| compound | space group | functional | mh* (harmonic average over directions) [m0] |
|---|---|---|---|
| Hf3S4Se2 | Cm | optB88-vdW | 0.317 |